DFT results

compound	symmetry	case	functional	remark	result
amorphous InGaZnO4	-	O atom (bonded to 1 In, 1 Ga and 1 Zn; 3.57 Å from the defect) at an O vacancy holding one H (charge +1; as H on metal; the missing O was bonded to 1 In, 1 Ga and 2 Zn; nearest metals Ga at 1.9 Å, Zn at 2.3 Å, Zn at 2.4 Å, In at 2.5 Å and Zn at 3.2 Å)	r2SCAN	not checked against measurements; a learned potential made the glass; without the cell's charged background, about 0.2 eV higher per unit of positive charge; with the core hole its sign may differ	initial-state contribution to the O 1s binding energy shift from the average over O atoms in the defect-free film -0.76 eV; initial-state ΔBE(O 1s) vs. the same atom without the defect -0.06 eV
a-TiO2 (4.1 OH/nm²)	-	reaction [C6H5N]H* + Ru(EtCp)2 → [C6H5N]Ru(EtCp)* + EtCpH (Ru(EtCp)2 = bis(ethylcyclopentadienyl)ruthenium) at a full inhibitor layer of aniline (bound by aniline + OH* → C6H6N* + H2O; 2.7 per nm²), 1.46 nm² supercell	r2SCAN+rVV10	an unconfirmed saddle; one patch of a glass that a learned potential made	Bader charge of the reacting N atom at the transition state -1.26 e; Bader charge of the reacting H atom at the transition state 0.29 e; Bader charge of the reacting Ru atom at the transition state 0.82 e; Bader charge of the reacting C atom at the transition state -0.17 e
Rh(CH3C(O)CHC(CH2)O)(C2H4)2 adsorbed on Rh(111) precovered with 15.9 Si per nm²	-	surface cell area 1.57 nm²	rev-vdW-DF2	-	longest carbon-oxygen bond length in the adsorbate 1.50 Å
surface-bound MoO2Br2 on (001)-oriented, Mo/N-terminated beta-phase Mo2N	-	-	rev-vdW-DF2	this method missed its lab check	E_ads (negative if bound) -5.51 eV; formation energy relative to Mo(s), HBr(g), H2O(g) and H2(g) -6.14 eV
reaction Mo(CH2CHCH2)Cp(CO)2* + H* → Mo(CH2CHCH2)(CO)2* + CpH* on Mo(321)	-	-	optB88-vdW//rev-vdW-DF2	the same calculation in rev-vdW-DF2 missed its lab check; the barrier may be far too high, as the path may not begin at the reactant's lowest pose; only an estimate, as no saddle converged	transition-state energy relative to the separately adsorbed reactants 2.70 eV
α-PbO2-type TiO2 with 2 In and 2 Sb both substituting for Ti per 8 formula units	-	most stable of the configurations tested, unstressed	LDA	the same calculation in r2SCAN+rVV10 missed its lab check; these methods wrongly put other TiO2 phases below rutile; the α-PbO2-type cell's phonons weren't tested	energy relative to rutile -64.8 meV per formula unit
heavily Sn-doped GaN (P6₃mc) at a doping level of 9.2×10²⁰ cm⁻³ (2.08% of Ga replaced)	-	periodically repeated neutral dopants, lattice constants fixed at the undoped r2SCAN values, no SOC	HSE06 on r2SCAN geometries	not checked against measurements	doping-induced valence band edge shift (aligned at the host cores) -0.034 eV; fraction of spectral weight preserved at the valence band edge 99 %; projection of the VBM state onto Sn 0.3 %; host-core-aligned shift of the conduction band minimum (CBM) with doping -0.215 eV; Bloch spectral weight of the CB edge 97 %; Sn contribution to the conduction band minimum 3.1 %
amorphous In-Ga-Zn oxide (In:Ga:Zn = 1:2:1)	-	-	r2SCAN	a learned potential made the glass; not checked against measurements	average effective mass of electrons 0.253 m0
originally pristine β-phase Si3N4(10-10) surface that has adsorbed 2.3 HF per square nanometer	-	1.32 nm² surface cell	rev-vdW-DF2//r2SCAN+rVV10	a rebuilt layer, which a real surface needn't reach	vacuum-level shift ΔE_vac from the unmodified surface, with the slab-interior potential as reference -0.27 eV
elementary step SiCl2I2* + * → SiCl2I* + I* on CoSi2(111) with Si termination	-	-	r2SCAN+rVV10//rev-vdW-DF2	not checked against measurements	reaction energy at infinite separation of the adsorbed species -1.61 eV
wurtzite ZnO alloyed with Mg at 50% of the cation sites	-	(0001) film, εxx = εyy = 0%, single SQS cell (Zn24Mg24O48)	PBEsol	not checked against measurements	static k value perpendicular to the c-axis at fixed strain 7.29; clamped static relative permittivity along the c axis 8.43
TaSi2	P6222	Ta on Si's site	PBEsol + dilute-defect thermodynamics with r2SCAN vibrations	not checked against measurements	lg cd at thermal equilibrium, 400 °C, stoichiometric material, cd per lattice site -22.3; log10 ceq (per lattice site) at 400 °C, Si-rich by 0.2 at.% -41.6; log10 ceq (per lattice site) at 400 °C, Ta-rich by 0.2 at.% -2.7
monoclinic P21/c ZrO2 doped with 6.25% Ti on the cation sites	-	epitaxially strained to the (111) plane of the polar phase at +1% biaxial strain, in its own lowest-energy orientation, single Zr30Ti2O64 SQS	HSE06 on r2SCAN+rVV10 geometries	not checked against measurements	calculated bandgap energy (counting any defect levels) 4.92 eV
gaseous Mo(EtCp)(NO)	-	name: (ethylcyclopentadienyl)(nitrosyl)molybdenum	ωB97X-D3(BJ)	a ground state's spin is unsure	Mo Hirshfeld charge 0.45 e; EtCp ligand charge (Hirshfeld) -0.07 e; Hirshfeld charge on the nitrosyl ligand -0.38 e; spin population (Hirshfeld) of the molybdenum atom 2.08; Hirshfeld spin population on the ethylcyclopentadienyl ligand 0.24; Hirshfeld spin population on the nitrosyl ligand -0.32
W	Im-3m, No. 229	I–vacancy complex, I coordinated by 14 W	PBEsol on rescaled r2SCAN geometries	not checked against measurements; the small cell strains the interstitial, raising its energy	binding energy Eb between the vacancy and the I interstitial (zero-point vibrations omitted, positive if binding is favourable) 12.87 eV; energy released when the vacancy captures an interstitial I atom (positive if exothermic, with r²SCAN zero-point correction) 12.89 eV
the gas-phase silylation Rh(C2H4)2(acac) + SiH4 → Rh(C2H4)2(SiH3) + Hacac	-	Hacac: acetylacetone (enol), acac: acetylacetonate	transition-state theory with Eckart tunneling on ωB97M-V//ωB97X-D3(BJ)	not checked against measurements	log10 of the high-pressure-limit rate constant (cm³ molecule⁻¹ s⁻¹) at 100 °C -27.3; log10 of the high-pressure-limit rate constant (cm³ molecule⁻¹ s⁻¹) at 200 °C -24.0; log10 of the high-pressure-limit rate constant (cm³ molecule⁻¹ s⁻¹) at 300 °C -21.9; log10 of the high-pressure-limit rate constant (cm³ molecule⁻¹ s⁻¹) at 400 °C -20.3